{"formula": "Cd3In4Se9", "sg": "C2", "case": "light: sun, lifetime: 1, gap: HSE06, bands: semilocal", "xc": "AMSET (on r²SCAN's bands)", "electron mobility (μe) of the cell's absorber [cm² V⁻¹ s⁻¹]": 290.5, "hole drift mobility in the PV cell [cm² V⁻¹ s⁻¹]": 29.3}
{"formula": "chalcopyrite magnesium germanium diphosphide", "case": "light: 520, lifetime: 1, gap: HSE06, bands: semilocal", "xc": "AMSET (on r²SCAN's bands)", "electron mobility (μe) of the cell's absorber [cm² V⁻¹ s⁻¹]": 337.3, "hole drift mobility in the PV cell [cm² V⁻¹ s⁻¹]": 252.5}
{"formula": "K2Na7Sb3", "sg": "P-3m1", "case": "light: sun, lifetime: 1, gap: HSE06, bands: semilocal", "xc": "AMSET (on r²SCAN's bands)", "electron mobility (μe) of the cell's absorber [cm² V⁻¹ s⁻¹]": 148.5, "hole drift mobility in the PV cell [cm² V⁻¹ s⁻¹]": 10.9}
{"formula": "ordered Cd0.2Zn0.8Te", "sg": "R3m", "case": "light: 520, lifetime: 1, gap: HSE06, bands: semilocal", "xc": "AMSET (on r²SCAN's bands)", "electron mobility (μe) of the cell's absorber [cm² V⁻¹ s⁻¹]": 695.8, "hole drift mobility in the PV cell [cm² V⁻¹ s⁻¹]": 96.6}
{"formula": "CdAlSbSe", "sg": "Cc", "case": "light: sun, lifetime: 1, gap: HSE06, bands: semilocal", "xc": "AMSET (on r²SCAN's bands)", "electron mobility (μe) of the cell's absorber [cm² V⁻¹ s⁻¹]": 771.9, "hole drift mobility in the PV cell [cm² V⁻¹ s⁻¹]": 56.3}
{"formula": "RaAu2S2", "sg": "I41/amd", "case": "light: 405, lifetime: 1, gap: HSE06, bands: semilocal", "xc": "AMSET (on r²SCAN's bands)", "electron mobility (μe) of the cell's absorber [cm² V⁻¹ s⁻¹]": 13.8, "hole drift mobility in the PV cell [cm² V⁻¹ s⁻¹]": 4.8}
{"formula": "TeS7", "sg": "P21/c", "case": "light: 450, lifetime: 1, gap: HSE06, bands: semilocal, shift: -0.08", "xc": "AMSET (on r²SCAN's bands)", "remark": "with an input set by hand", "electron mobility (μe) of the cell's absorber [cm² V⁻¹ s⁻¹]": 34.7, "hole drift mobility in the PV cell [cm² V⁻¹ s⁻¹]": 15.2}
{"formula": "ZnIn2P2Te", "sg": "Imm2", "case": "light: sun, lifetime: 1, gap: HSE06, bands: semilocal", "xc": "AMSET (on r²SCAN's bands)", "electron mobility (μe) of the cell's absorber [cm² V⁻¹ s⁻¹]": 1369.5, "hole drift mobility in the PV cell [cm² V⁻¹ s⁻¹]": 146.6}
{"formula": "Zn4In2AsPTe4", "sg": "Pmm2", "case": "light: sun, lifetime: 1, gap: HSE06, bands: semilocal", "xc": "AMSET (on r²SCAN's bands)", "electron mobility (μe) of the cell's absorber [cm² V⁻¹ s⁻¹]": 1023.6, "hole drift mobility in the PV cell [cm² V⁻¹ s⁻¹]": 96.4}
{"formula": "LiCdGaTe3", "sg": "C2221", "case": "light: lamp, lifetime: 1, gap: HSE06, bands: semilocal", "xc": "AMSET (on r²SCAN's bands)", "electron mobility (μe) of the cell's absorber [cm² V⁻¹ s⁻¹]": 224.5, "hole drift mobility in the PV cell [cm² V⁻¹ s⁻¹]": 36.9}
{"formula": "CuMg2AlTe4", "sg": "I-4", "case": "light: 450, lifetime: 1, gap: G0W0, bands: semilocal", "xc": "AMSET (on r²SCAN's bands)", "electron mobility (μe) of the cell's absorber [cm² V⁻¹ s⁻¹]": 462.1, "hole drift mobility in the PV cell [cm² V⁻¹ s⁻¹]": 49.8}
{"formula": "zinc telluride", "sg": "R3m", "case": "light: 520, lifetime: 1, gap: HSE06, bands: semilocal", "xc": "AMSET (on r²SCAN's bands)", "electron mobility (μe) of the cell's absorber [cm² V⁻¹ s⁻¹]": 729.9, "hole drift mobility in the PV cell [cm² V⁻¹ s⁻¹]": 90.8}
{"formula": "trigonal Te", "sg": "P3121", "xc": "AMSET (on r²SCAN's bands)", "electron mobility (μe) of the cell's absorber [cm² V⁻¹ s⁻¹]": 2676.7, "hole drift mobility in the PV cell [cm² V⁻¹ s⁻¹]": 1163.1}
{"formula": "Zn2BeIn4Te9", "sg": "C2", "case": "light: sun, lifetime: 1, gap: HSE06, bands: semilocal", "xc": "AMSET (on r²SCAN's bands)", "electron mobility (μe) of the cell's absorber [cm² V⁻¹ s⁻¹]": 68.1, "hole drift mobility in the PV cell [cm² V⁻¹ s⁻¹]": 84.6}
{"formula": "Li2AgAsS4", "sg": "I-4", "case": "light: 520, lifetime: 1, gap: HSE06, bands: semilocal, shift: -0.45", "xc": "AMSET (on r²SCAN's bands)", "remark": "with an input set by hand", "electron mobility (μe) of the cell's absorber [cm² V⁻¹ s⁻¹]": 13.6, "hole drift mobility in the PV cell [cm² V⁻¹ s⁻¹]": 8.6}
{"formula": "ordered ZnSe0.875S0.125", "sg": "P-42m", "xc": "AMSET (on r²SCAN's bands)", "electron mobility (μe) of the cell's absorber [cm² V⁻¹ s⁻¹]": 461.4, "hole drift mobility in the PV cell [cm² V⁻¹ s⁻¹]": 37.3}
{"formula": "Cu10In4Ga5AlS20", "sg": "I-4", "case": "light: 638, lifetime: 1, gap: HSE06, bands: semilocal", "xc": "AMSET (on r²SCAN's bands)", "electron mobility (μe) of the cell's absorber [cm² V⁻¹ s⁻¹]": 606.6, "hole drift mobility in the PV cell [cm² V⁻¹ s⁻¹]": 32.9}
{"formula": "Sr3AsN", "sg": "Pnma", "case": "light: sun, lifetime: 1, gap: HSE06, bands: semilocal", "xc": "AMSET (on r²SCAN's bands)", "electron mobility (μe) of the cell's absorber [cm² V⁻¹ s⁻¹]": 29.8, "hole drift mobility in the PV cell [cm² V⁻¹ s⁻¹]": 9.3}
{"formula": "InGa3N4", "sg": "Pmn21", "xc": "AMSET (on r²SCAN's bands)", "electron mobility (μe) of the cell's absorber [cm² V⁻¹ s⁻¹]": 1743.6, "hole drift mobility in the PV cell [cm² V⁻¹ s⁻¹]": 58.8}
{"formula": "Cu4In3AlSe8", "sg": "P1", "xc": "AMSET (on r²SCAN's bands)", "electron mobility (μe) of the cell's absorber [cm² V⁻¹ s⁻¹]": 2338.8, "hole drift mobility in the PV cell [cm² V⁻¹ s⁻¹]": 45.4}
{"formula": "InGaSeS", "sg": "R3m", "case": "light: sun, lifetime: 1, gap: HSE06, bands: semilocal", "xc": "AMSET (on r²SCAN's bands)", "electron mobility (μe) of the cell's absorber [cm² V⁻¹ s⁻¹]": 472.0, "hole drift mobility in the PV cell [cm² V⁻¹ s⁻¹]": 84.8}
{"formula": "Sr4Sb2Te", "sg": "I-42d", "case": "light: 638, lifetime: 1, gap: HSE06, bands: semilocal, shift: -0.15", "xc": "AMSET (on r²SCAN's bands)", "remark": "with an input set by hand", "electron mobility (μe) of the cell's absorber [cm² V⁻¹ s⁻¹]": 8.4, "hole drift mobility in the PV cell [cm² V⁻¹ s⁻¹]": 44.8}
{"formula": "Li2HgSnSe4", "sg": "Pmn21", "case": "light: lamp, lifetime: 1, gap: HSE06, bands: semilocal", "xc": "AMSET (on r²SCAN's bands)", "electron mobility (μe) of the cell's absorber [cm² V⁻¹ s⁻¹]": 105.3, "hole drift mobility in the PV cell [cm² V⁻¹ s⁻¹]": 8.2}
{"formula": "Ca2PbTe3", "sg": "I4/mmm", "xc": "AMSET (on r²SCAN's bands)", "electron mobility (μe) of the cell's absorber [cm² V⁻¹ s⁻¹]": 159.7, "hole drift mobility in the PV cell [cm² V⁻¹ s⁻¹]": 121.5}
{"formula": "Rb7K2Pt2C4I5", "sg": "P21/m", "xc": "AMSET (on r²SCAN's bands)", "electron mobility (μe) of the cell's absorber [cm² V⁻¹ s⁻¹]": 16.2, "hole drift mobility in the PV cell [cm² V⁻¹ s⁻¹]": 8.8}
{"formula": "defect chalcopyrite zinc aluminum telluride", "case": "light: 450, lifetime: 1, gap: HSE06, bands: semilocal", "xc": "AMSET (on r²SCAN's bands)", "electron mobility (μe) of the cell's absorber [cm² V⁻¹ s⁻¹]": 142.6, "hole drift mobility in the PV cell [cm² V⁻¹ s⁻¹]": 58.7}
{"formula": "K3Cu3P2", "sg": "R-3m", "case": "light: 638, lifetime: 1, gap: HSE06, bands: semilocal, shift: -0.3", "xc": "AMSET (on r²SCAN's bands)", "remark": "with an input set by hand", "electron mobility (μe) of the cell's absorber [cm² V⁻¹ s⁻¹]": 37.5, "hole drift mobility in the PV cell [cm² V⁻¹ s⁻¹]": 7.9}
{"formula": "LISe", "sg": "Pna21", "case": "light: 450, lifetime: 1, gap: HSE06, bands: semilocal", "xc": "AMSET (on r²SCAN's bands)", "electron mobility (μe) of the cell's absorber [cm² V⁻¹ s⁻¹]": 110.0, "hole drift mobility in the PV cell [cm² V⁻¹ s⁻¹]": 12.8}
{"formula": "MgCd2ZnTe4", "sg": "I-4", "case": "light: lamp, lifetime: 1, gap: HSE06, bands: semilocal", "xc": "AMSET (on r²SCAN's bands)", "electron mobility (μe) of the cell's absorber [cm² V⁻¹ s⁻¹]": 385.5, "hole drift mobility in the PV cell [cm² V⁻¹ s⁻¹]": 37.0}
{"formula": "TlPb2BiO4", "sg": "Pmn21", "case": "light: 405, lifetime: 1, gap: HSE06, bands: semilocal", "xc": "AMSET (on r²SCAN's bands)", "electron mobility (μe) of the cell's absorber [cm² V⁻¹ s⁻¹]": 47.6, "hole drift mobility in the PV cell [cm² V⁻¹ s⁻¹]": 3.7}
{"formula": "LiGaAl2As2Se2", "sg": "P-4m2", "case": "light: 520, lifetime: 1, gap: HSE06, bands: semilocal, shift: -0.15", "xc": "AMSET (on r²SCAN's bands)", "remark": "with an input set by hand", "electron mobility (μe) of the cell's absorber [cm² V⁻¹ s⁻¹]": 435.6, "hole drift mobility in the PV cell [cm² V⁻¹ s⁻¹]": 58.7}
{"formula": "ordered In0.5Al0.5As", "sg": "Pna21", "case": "light: sun, lifetime: 1, gap: HSE06, bands: semilocal", "xc": "AMSET (on r²SCAN's bands)", "electron mobility (μe) of the cell's absorber [cm² V⁻¹ s⁻¹]": 2013.2, "hole drift mobility in the PV cell [cm² V⁻¹ s⁻¹]": 104.3}